DFT results

Within rev-vdW-DF2, Ru(acac)2(CO)2 adsorbed on Al/Ru-terminated RuAl(110) (acac: acetylacetonate) is found to have a shortest bond between an Ru atom of the adsorbate and an Ru atom of the surface of 2.92 Å, a shortest C–Ru bond length between adsorbate and surface of 1.94 Å, a shortest H–Ru bond length between adsorbate and surface of 1.86 Å, a shortest C–Al bond length between adsorbate and surface of 2.37 Å, a shortest O–Al bond length between adsorbate and surface of 1.88 Å and a shortest O–Ru bond length between adsorbate and surface of 2.32 Å.